Q: What does rev-vdW-DF2 give for NiO in P4/nmm (on the lattice of SnO)?
A: The average nearest-neighbor distance is 1.923 angstrom and the mean distance d_avg of the 4 nearest atoms from the Ni site is 1.923 angstrom.

Q: What does rev-vdW-DF2 give for Mn₂PCl in P4mm (at the lattice parameters of Mn₂AsCl)?
A: The average nearest-neighbor distance is 2.367 angstrom and the mean distance d_avg of the 4 nearest atoms from the P site is 2.346 angstrom.

Q: What does rev-vdW-DF2 give for ordered GeS₀.₁₂₅Se₀.₈₇₅ in Cm (-2.25% uniaxial deformation along [010], cell otherwise fixed)?
A: The average nearest-neighbor distance is 2.550 angstrom, the smallest first-neighbour distance of selenium is 2.579 angstrom and the maximum first-shell bond length around selenium is 2.600 angstrom.

Q: What does GGA-PBEsol give for V₂STe₂ in P6̄m2 (applied [11̄00]–[112̄0] shear of +1.8%)?
A: The average nearest-neighbor distance is 2.484 angstrom, the smallest first-neighbour distance of sulfur is 2.168 angstrom and the maximum first-shell bond length around sulfur is 2.169 angstrom.

Task: estimate the GGA-PBEsol result for Ba₃Zr₂SnO₉ in Pmm2 (at the lattice parameters of Ba₃Ti₂SnO₉).
Answer: average nearest-neighbor distance 2.173 angstrom and mean distance d_avg of the 6 nearest atoms from the Zr site 2.023 angstrom

Q: What does GGA-PBEsol give for ordered Hf₀.₂₅Zr₀.₂₅Ti₀.₅Si in Pm (ε_biax = +3% in the (010) plane, all other strains zero)?
A: The average nearest-neighbor distance is 2.561 angstrom, the smallest first-neighbour distance of zirconium is 2.732 angstrom and the maximum first-shell bond length around zirconium is 2.991 angstrom.

Task: estimate the GGA-PBE result for KTaO3 in Pm-3m (+2% biaxial strain in the (001) plane, other dimensions held).
Answer: average nearest-neighbor distance 2.203 angstrom, smallest first-neighbour distance of tantalum 2.014 angstrom and maximum first-shell bond length around tantalum 2.055 angstrom

Q: What does rev-vdW-DF2 give for Zn₂SnTe₃ in P3m1 (at the lattice parameters of Zn₂GeTe₃)?
A: The average nearest-neighbor distance is 2.682 angstrom and the mean distance d_avg of the 4 nearest atoms from the Sn site is 3.049 angstrom.

Task: estimate the DFT-LDA result for TiTaCo₆ in P4/mmm (+3.6% uniaxial deformation along [100], cell otherwise fixed).
Answer: average nearest-neighbor distance 2.480 angstrom, smallest first-neighbour distance of titanium 2.467 angstrom and maximum first-shell bond length around titanium 2.542 angstrom

Task: estimate the GGA-PBEsol result for ordered Hf₀.₂₅Zr₀.₅Ti₀.₂₅O₂ in I4̄ (+2% uniaxial deformation along [110], cell otherwise fixed).
Answer: average nearest-neighbor distance 1.983 angstrom, smallest first-neighbour distance of hafnium 2.050 angstrom and maximum first-shell bond length around hafnium 2.063 angstrom

Q: What does r2SCAN meta-GGA give for Ta₂NbVO₁₀ in Pm (ε_biax = +2% in the (100) plane, all other strains zero)?
A: The average nearest-neighbor distance is 1.852 angstrom, the smallest first-neighbour distance of vanadium is 1.604 angstrom and the maximum first-shell bond length around vanadium is 2.094 angstrom.

Task: estimate the GGA-PBEsol result for Al₂CTe in R3m (-3% uniaxial deformation along [11̄00], cell otherwise fixed).
Answer: average nearest-neighbor distance 2.126 angstrom, smallest first-neighbour distance of aluminum 1.928 angstrom and maximum first-shell bond length around aluminum 2.087 angstrom

Q: What does GGA-PBE give for a 2D sheet of WTe₂ (tungsten ditelluride)?
A: The average nearest-neighbor distance is 2.748 angstrom, the distance between the outermost atomic planes is 3.638 angstrom, the a-axis lattice constant is 3.567 angstrom and the mean distance d_avg of the 3 nearest atoms from the Te site is 2.748 angstrom.

Q: What does r2SCAN meta-GGA give for HfTiSi2O8 in Pmmm (-4.5% biaxial strain in the (010) plane, other dimensions held)?
A: The average nearest-neighbor distance is 1.793 angstrom, the smallest first-neighbour distance of titanium is 1.803 angstrom and the maximum first-shell bond length around titanium is 2.007 angstrom.

Task: estimate the GGA-PBEsol result for NiSi (nickel monosilicide) in P2₁3 (at the lattice parameters of RuSi).
Answer: average nearest-neighbor distance 2.397 angstrom and mean distance d_avg of the 13 nearest atoms from the Ni site 2.683 angstrom

Q: What does GGA-PBEsol give for HfTi₂NiSi₄ in Pm (ε_biax = -3% in the (010) plane, all other strains zero)?
A: The average nearest-neighbor distance is 2.403 angstrom, the smallest first-neighbour distance of titanium is 2.468 angstrom and the maximum first-shell bond length around titanium is 2.921 angstrom.

Task: estimate the GGA-PBE result for HfNbCN in R3m (-1.5% uniaxial strain along [0001], other dimensions held).
Answer: average nearest-neighbor distance 2.236 angstrom, smallest first-neighbour distance of nitrogen 2.266 angstrom and maximum first-shell bond length around nitrogen 2.275 angstrom

Q: What does GGA-PBE give for YGa₄N₅ in R3̄m (at the lattice parameters of YSc₄N₅)?
A: The average nearest-neighbor distance is 2.284 angstrom and the mean distance d_avg of the 6 nearest atoms from the Ga site is 2.276 angstrom.

Q: What does PBE+D3(BJ) give for BiSbTe₃ in R3m (applied [112̄0]–[11̄00] shear of +4.5%)?
A: The average nearest-neighbor distance is 3.040 angstrom, the smallest first-neighbour distance of bismuth is 3.044 angstrom and the maximum first-shell bond length around bismuth is 3.256 angstrom.

Task: estimate the GGA-PBE result for ZrPtSi2 in Pmn21 (on the lattice of ZrNiSi2).
Answer: average nearest-neighbor distance 2.509 angstrom and mean distance d_avg of the 7 nearest atoms from the Pt site 2.520 angstrom

Task: estimate the GGA-PBEsol result for PbSn in F222 (+1% biaxial strain in the (100) plane, other dimensions held).
Answer: average nearest-neighbor distance 3.118 angstrom, smallest first-neighbour distance of lead 3.128 angstrom and maximum first-shell bond length around lead 3.248 angstrom

Q: What does r2SCAN meta-GGA give for ordered YSc₁.₅AlIn₀.₅N₄ in Pmm2 (applied [100]–[010] shear of +5.4%)?
A: The average nearest-neighbor distance is 2.190 angstrom, the smallest first-neighbour distance of yttrium is 2.281 angstrom and the maximum first-shell bond length around yttrium is 2.480 angstrom.

Task: estimate the GGA-PBE result for EuCO₃ (europium(II) carbonate) in R3m (at the lattice parameters of BaCO₃).
Answer: average nearest-neighbor distance 1.558 angstrom and mean distance d_avg of the 9 nearest atoms from the Eu site 2.867 angstrom

Task: estimate the r2SCAN meta-GGA result for IrNiSi₂ in Pmn2₁ (applied [100]–[001] shear of +0.75%).
Answer: average nearest-neighbor distance 2.350 angstrom, smallest first-neighbour distance of iridium 2.345 angstrom and maximum first-shell bond length around iridium 2.907 angstrom